bcc Cr(311) surface, slab thickness = 8.9 Å; LDA; DOS within ~0.2 eV of EF 0.882 states/eV per atom
Ta3Si2 (tantalum silicide) (No. 127); r2SCAN; a-axis length 6.679 Å; length of lattice vector c 3.500 Å
Hf2Ta3VC6 (P3m1), neutral C vacancy (site 2 of 6), 48-atom cell; r2SCAN; DOS within ~0.4 eV of EF 0.293 states/eV per atom
intermetallic La3FeAu(010) surface (No. 12), slab thickness = 3.8 Å; HSE06; DOS within ~0.2 eV of EF 0.470 states/eV per atom; degree of spin polarisation around EF -11.97 %; maximum atom-resolved spin moment 1.214 μ_B